When NiAs-type ScTe (space group P63/mmc) (+2.4% uniaxial strain along [0001], other dimensions held) is calculated with DFT-PBEsol, the electrical resistivity at 300 K is 52.7 μΩ cm.